DFT results

According to r2SCAN meta-GGA, Nb3MnRh4 [Pmma, No. 51] has an average Nb Bader charge of 1.12 e, an average Mn Bader charge of 0.62 e and an average Rh Bader charge of -1.00 e.